Calculated properties

Formula & Symmetry & Case & Functional & Remark & Result \\
\hline
Si(OEt)4 adsorbed on α-cristobalite SiO2(101) with 4.9 F per nm² & - & coverage 0.61 per nm², intact & r²SCAN+rVV10 & - & deformation energy of the surface 0.06 eV; deformation energy of the adsorbate 0.09 eV; interaction energy of the deformed adsorbate and surface -0.88 eV; nonlocal dispersion term of the adsorption energy -0.54 eV \\
elemental silicon & - & Pd at an interstitial site (Pd$_{i}$), neutral, 1e20 defects/cm³ & r²SCAN + T-matrix and Boltzmann transport & this method missed its lab check; rough, as an atom is too loosely held to be harmonic & lattice thermal conductivity at 300 K (with only the defect's force-constant change, as if it had no mass) 78.9 W/(m K) \\
bulk CuCl & F-43m & etch reaction CuCl(s) + PEt3(g) → CuCl(PEt3)(g) & r²SCAN+rVV10 & - & overall reaction energy per atom removed -0.10 eV \\
zircon (ZrSiO$_{4}$) & - & complex formed by H at an interstitial site and La incorporated on the Zr sublattice (H$_{i}$–La$_{Zr}$), in its lowest form at each charge & DFT-r2SCAN & the pair may not be bound; not checked against measurements & relaxation volume (charge -2, Fermi level at the valence band top) 20.6 Å³; relaxation volume (charge -2, Fermi level at the conduction band bottom) 11.7 Å³; slope of the formation energy with tensile biaxial strain in the (001) plane (charge -2, Fermi level at the valence band top) -333 meV/%; slope of the formation energy with tensile strain under uniaxial stress along [100] (charge -2, Fermi level at the valence band top, minimum over orientations) -173 meV/%; slope of the formation energy with tensile strain under uniaxial stress along [100] (charge -2, Fermi level at the valence band top, maximum over orientations) -145 meV/% \\
RuCp2 adsorbed on bare Ru(10-10) & - & coverage 1.09 per nm², intact & r²SCAN+rVV10 & at best metastable, as a reacted form is lower in r2SCAN+rVV10 & deformation energy of the surface 0.07 eV; deformation energy of the adsorbate 0.22 eV; interaction energy of the deformed adsorbate and surface -1.84 eV; nonlocal dispersion term of the adsorption energy -0.72 eV \\
surface reaction AlH(CH$_{3}$)$_{2}$(ad) → AlH(CH$_{3}$)(ad) + CH$_{3}$(ad) on Al-terminated RuAl(100) after deposition of 14.9 Al atoms/nm² & - & 1.07 nm² cell & RPBE//rev-vdW-DF2 & the barrier may be too high, as the path starts above the reactants' lowest state; the layer is metastable; further bonds break past the saddle & activation barrier from the adsorbed reactant 0.70 eV; reverse activation barrier from the separately adsorbed products 0.64 eV; energy of the transition state relative to the gas-phase reactant -0.25 eV; energy of the transition state less that on the clean surface, both relative to the gas 0.35 eV \\
hydrolysis of GeH$_{2}$(OH)–SiH$_{3}$ (a cluster mimicking SiGe) at the Ge–Si bond promoted by H$_{3}$PO$_{4}$(aq) & - & 3 further explicit waters, etchant at 1 mol/L, direct path with no adduct & ωB97M-V/SMD//B3LYP-D4 & this method missed its lab check; ωB97M-V's barriers for Ge and SiGe are far above those from measured etch rates & gas-phase electronic part of the Gibbs energy barrier at 25 °C 128.9 kJ/mol; continuum solvation part of the Gibbs energy barrier at 25 °C -6.5 kJ/mol; zero-point part of the Gibbs energy barrier at 25 °C -3.9 kJ/mol; thermal enthalpy part of the Gibbs energy barrier at 25 °C -1.7 kJ/mol; entropic (-TΔS) part of the Gibbs energy barrier at 25 °C 55.1 kJ/mol \\
indium monophosphide & - & complex formed by Si incorporated on the In sublattice and Mg incorporated on the In sublattice (Si$_{In}$–Mg$_{In}$), charge 0, atom: Mg with 4 P at 2.49 to 2.58 Å, part of the defect & PBEsol ΔSCF on r²SCAN geometries & such values missed their lab check, which had only other elements; one k-point can split like atoms by about 0.3 eV; the frozen core may make Mg's shifts 10 to 20% too large & core-level Mg 2p binding-energy shift (relative to Mg on In's site at charge -1) 0.37 eV \\
gas-phase protolysis Rh(EtCp)(CO)2 + HCOOH → Rh(HCOO)(CO)$_{2}$ + EtCpH & - & EtCpH: 1-ethylcyclopentadiene & transition-state theory with Eckart tunneling on PW6B95-D3(BJ)//ωB97X-D3(BJ) & the same calculation in ωB97M-V missed its lab check on rates; part of the path wasn't followed, so the barrier may be higher & log10 of the rate constant in cm³ molecule⁻¹ s⁻¹ (100 °C, high-pressure limit) -28.6; log10 of the rate constant in cm³ molecule⁻¹ s⁻¹ (200 °C, high-pressure limit) -25.8; log10 of the rate constant in cm³ molecule⁻¹ s⁻¹ (300 °C, high-pressure limit) -24.0; log10 of the rate constant in cm³ molecule⁻¹ s⁻¹ (400 °C, high-pressure limit) -22.6 \\
Ge(110) with a monolayer of F (one on each outermost Ge atom) & - & etch step (*Ge)(*GeF)2GeF + HCl(g) → (*Ge)(*GeF)GeClF + *GeHF (HCl breaking the Ge-Ge chain bond), 1.36 nm² cell & r²SCAN+rVV10 & this method missed its lab check on barriers & activation barrier (from the adsorbed state) 1.75 eV; transition-state energy (relative to the separated reactants) 1.39 eV; reverse barrier 1.07 eV; overall barrier (largest rise from any state to a later one) 1.75 eV \\
MoOCl$_{3}$* → MoOCl$_{2}$* + Cl* on Mo(110) precovered with 10.7 NH/nm² & - & 1.12 nm² cell & harmonic transition-state theory on RPBE//rev-vdW-DF2 & the layer rearranges into a higher form than its reference, and a lower one may exist; may be too fast, as any rise to the separated fragments isn't counted & log10 of the reaction probability per collision from the gas (300 °C, if the layer doesn't block it) -6.2 \\
the reaction cyclo[C(CH2CH3)CH(O)CHCHCH]* → (EtCp)* + O* on Rh(100) & - & - & r²SCAN+rVV10//rev-vdW-DF2 & the same calculation in rev-vdW-DF2 missed its lab check & activation barrier from the adsorbed reactant 0.77 eV \\
the aqueous cleavage of the Ge-O bond of GeF3-OSi(OH)3 (a cluster model of a silicate of Ge) by OH⁻ & - & 3 further explicit waters, etchant at 1 mol/L, associative path & B3LYP-D4/C-PCM & this method missed its lab check & Gibbs energy rise at 25 °C (between the two points that set ωB97M-V's barrier) 34.7 kJ/mol \\
amorphous gallium zinc oxide with an atomic Ga:Zn ratio of 1:5 & - & H atom (of a hydroxyl; nearest O at 0.994 and 1.78 Å; its O has Zn at 1.98 Å (which has 4 O), Zn at 2.12 Å (4 O), Zn at 2.25 Å (3 O)) at interstitial H (charge -1; as a hydroxyl; nearest metals Zn at 2.5 Å, Zn at 2.5 Å, Zn at 2.8 Å, Zn at 2.9 Å and Ga at 3.0 Å) & HSE06 on r²SCAN geometries & such values missed their lab check, which had only other elements; a learned potential made the glass; metals trap two of the electrons, and in HSE06 such forms are almost never as stable as charge +1; includes a lasting rearrangement of the glass & quadrupole coupling C_Q of ²H 0.213 MHz; field-gradient asymmetry η 0.02 \\
amorphous HfO2 with 6.7 OH per nm² & - & O atom (in C4H10O3P; bonded to H and P; donating an H bond to O) of reacted BuPO3H2 (split into C4H10O3P (on Hf) and H (on O)), coverage 0.42 per nm² & PBEsol ΔSCF on r²SCAN+rVV10 geometries & not checked against measurements; one small patch, and a learned potential made the glass; other products may be lower & core-level O 1s binding-energy shift (relative to O bonded to H and P in gaseous BuPO3H2) -2.50 eV \\
initially bare W(110), then modified (added O: 14.2 per nm²) & - & recoil ejection of O from the surface, kick along the outward normal to the O atom, which has 3 O-W bonds to the surface and is outermost, 0.85 nm² cell at 0 K & r²SCAN molecular dynamics & this method missed its lab check on differences between elements' cohesive energies; from the kinematics of one elastic head-on hit from behind, so not a sputtering threshold & minimum He ion energy to give the threshold recoil 11.0 eV; minimum Ne ion energy to give the threshold recoil 7.12 eV; minimum Ar ion energy to give the threshold recoil 8.61 eV; minimum Kr ion energy to give the threshold recoil 13.1 eV; minimum Xe ion energy to give the threshold recoil 18.1 eV; minimum electron energy to give the threshold recoil 48.9 keV \\
a Ga vacancy near the interface of pseudomorphic Al0.5Ga0.5N on GaN(0001) & - & 3.6 Å into the GaN from interface 1, the Ga face, (0001), of GaN against Al0.5Ga0.5N, at a site bonded to 4 N & TASK & one site in one model; one charge is only metastable; the defect moves or rebonds away from this site; a broken-symmetry spin state; the same calculation in HSE06 missed its lab check & transition level above valence band of GaN (+2/+1) -0.31 eV \\
gas-phase protolysis MoHCp2F + HF → MoCp2F2 + H2 & - & - & ωB97X-D3(BJ) & - & activation entropy at 298 K and 1 bar (from separated reactants, singlet path) -127.7 J/(mol K); zero-point contribution to the activation enthalpy (from separated reactants, singlet path) -5.7 kJ/mol \\
CuAu-I ordered In$_{0.5}$Ga$_{0.5}$As & P-4m2 & As antisite on the Ga site (As$_{Ga}$), net spin 0 μB at charge +2 and 1 μB at charge +1 & DFT-HSE06 & such energies were too low in their lab check & vertical emission energy if radiative (electron capture at charge +2) 0.18 eV; vertical photoionization energy (electron release from charge +1) 0.52 eV; vertical emission energy if radiative (hole capture at charge +1) 0.11 eV; vertical photoionization energy (hole release from charge +2) 0.45 eV \\
amorphous indium gallium oxide with an atomic In:Ga ratio of 1:5 & - & O atom (bonded to 1 In and 2 Ga at 1.84 to 2.19 Å), defect-free, quenched sample 8 & LAK on r²SCAN geometries & such values missed their lab check; a learned potential made the glass & quadrupole coupling C_Q of ¹⁷O 5.21 MHz \\
gaseous CoF2Cl & - & name: chlorodifluorocobalt & G0W0@ωB97X-D3(BJ)//ωB97X-D3(BJ) & not checked against measurements & binding energy of occupied level 1 (counted from the highest, with levels of like energy grouped) 12.6 eV; binding energy of occupied level 2 (counted from the highest, with levels of like energy grouped) 12.7 eV; binding energy of occupied level 3 (counted from the highest, with levels of like energy grouped) 12.9 eV; binding energy of occupied level 4 (counted from the highest, with levels of like energy grouped) 13.0 eV; binding energy of occupied level 5 (counted from the highest, with levels of like energy grouped) 13.3 eV; binding energy of occupied level 6 (counted from the highest, with levels of like energy grouped) 14.4 eV \\
4H-SiC & P63mc & B on C's site next to a vacancy of Si, on the hexagonal site of Si and the quasi-cubic site of C, net spin 0 μB at charge +3 and 1 μB at charge +2 & HISS & it has rearranged away from the named sites; the spin is unsure; may be a broken-symmetry spin state; one charge is never the lowest (negative U) & mass-weighted displacement ΔQ between the charge states (+3/+2) 0.97 amu^½ Å; largest displacement of an atom between the charge states (+3/+2) 0.14 Å \\
wurtzite GaN & P63mc & Li on Ga's site next to Sn on Ga's site, charge 0, spin 1/2, about C1 symmetry, nucleus: Ga with 4 N at 1.93 to 1.95 Å, 1.94 Å from the atom with the most spin & DFT-HSE06 & the isotropic part lacks core polarization & principal ⁶⁹Ga hyperfine value (smallest in size) -101 MHz; principal ⁶⁹Ga hyperfine value (middle in size) -102 MHz; principal ⁶⁹Ga hyperfine value (largest in size) -104 MHz \\
α-quartz germanium(IV) oxide & - & complex formed by H at an interstitial site and F incorporated on the O sublattice (H$_{i}$–F$_{O}$), charge +1, spin 1/2, about C1 symmetry, nucleus: F with 1 Ge at 1.72 Å, part of the defect, 3.08 Å from the atom with the most spin & r²SCAN on HSE06 geometries & this charge is never the stable one; in a test radical the isotropic part was over 25% off the all-electron value & isotropic ¹⁹F hyperfine coupling a 7.59 MHz; axial ¹⁹F hyperfine coupling b (A∥ = a + 2b) 1.25 MHz \\
F-43m phase of AlAs with Mg-for-Al substitution at 6.25% of the Al positions (doping level 1.4×10²¹ cm⁻³) & - & periodic array of neutral dopants, at the undoped r2SCAN lattice, no spin-orbit coupling & DFT-r2SCAN & the same calculation in HSE06 missed its lab check & optical effective mass (undoped host with as many holes in rigid bands) 0.578 m_e; unscreened plasma energy (undoped host with as many holes in rigid bands) 1.80 eV \\
a-In–Ga–Zn–O with cation ratio In:Ga:Zn = 2:1:3 & - & O atom (neighbours Zn at 1.86 Å (which has 4 O), Ga at 2.01 Å (5 O), Zn at 2.02 Å (4 O), Zn at 2.36 Å (4 O); 2.51 Å from the defect) at interstitial H (charge -1; as H on metal; nearest metals Zn at 1.6 Å, Zn at 1.7 Å, Zn at 2.8 Å, Zn at 2.8 Å and Ga at 3.0 Å) & LAK on r²SCAN geometries & such values missed their lab check; a learned potential made the glass; usually not the lowest form at this charge & quadrupole coupling C_Q of ¹⁷O 3.59 MHz; field-gradient asymmetry η 0.16 \\
hydroxylated monoclinic ZrO$_{2}$(001) surface bearing 7.5 bridging OH/nm², after 3.7 OH/nm² were substituted by F & - & 1.07 nm² cell & r²SCAN+rVV10 & - & mean Bader charge (added F bonded to 2 Zr) -0.77 e; mean F-Zr bond length (added F bonded to 2 Zr) 2.146 Å \\
nickel disilicide & Fm-3m & Pt diffusion via vacancies, on Si's site, paired with a vacancy of Si, rich limits set by the pure elements or spontaneous vacancies, ignoring other compounds & DFT-r2SCAN & this method missed its lab check; a lower, disordered structure isn't counted; may not be converged with the cell's size; an upper bound; diffusion in real samples may be far faster & activation energy of diffusion with equilibrium vacancies (Ni-rich) 2.16 eV; activation energy of diffusion with equilibrium vacancies (Si-rich) 2.32 eV \\
amorphous indium gallium oxide with an atomic In:Ga ratio of 3:1 & - & O atom (bonded to 2 In and 1 Ga; to 3 In and 1 Ga without the defect; 2.76 Å from the defect) at an O vacancy (charge +2; the missing O was bonded to 2 In and 1 Ga; nearest metals Ga at 2.0 Å, In at 2.5 Å, In at 3.0 Å, In at 3.2 Å and Ga at 3.4 Å) & LAK on r²SCAN geometries & such values missed their lab check; a learned potential made the glass; includes a lasting rearrangement of the glass; the sign means little, as η is near 1 & quadrupole coupling C_Q of ¹⁷O 4.75 MHz \\
a Si dangling bond (backed by two Si and one O) near the interface of HfSiO4 on Si(001) & - & 0.6 Å into the Si from interface 2, the lower (001) face of Si against HfSiO4, total charge 0, reaction: Si-H + HF → Si-F + H2 & RPBE & one path at one site in one model; an end point may not be fully relaxed; not checked against measurements & energy of the initial state relative to the neutral passivated site alone and HF in the gas 0.28 eV; energy of the final state relative to the neutral passivated site alone and HF in the gas -0.39 eV; reaction energy from separated reactants to separated products -0.92 eV \\
AlH(CH$_{3}$)$_{2}$(ads) on θ-CuAl$_{2}$(001) (Al-term., 9.6 Cl/nm² preadsorbed) & - & 1.46 nm² cell & r²SCAN+rVV10//rev-vdW-DF2 & the same calculation in rev-vdW-DF2 missed its lab check on clean surfaces; the surface itself rearranges; the layer rearranges into a higher form than its reference, and a lower one may exist; the layer has a lower arrangement that the search missed; may include a further rebuilding of the surface & adsorption energy (negative if bound) -1.36 eV \\
interstitial H in amorphous In-Ga-Sn-Zn oxide (In:Ga:Sn:Zn = 2:1:1:2) & - & 145-atom sample no. 1, Fermi level at the conduction band minimum, against ½H2 & HISS & a learned potential made the glass; the activation energy is too high, to judge by measurements on In-Ga-Zn oxides & lowest formation energy plus long-range migration barrier (charge +1) 0.78 eV \\